Computed values

| compound | space group | functional | volume [Å³ per atom] |
|---|---|---|---|
| BaAsO3 | P21/c, no. 14 | r2SCAN | 19.2 |
| NbCoRu | P63/mmc | r2SCAN | 13.7 |
| TiSnF6 | P-43m, no. 215 | r2SCAN | 20.1 |
| LiBeAlSi3As6 | P21 | r2SCAN | 20.7 |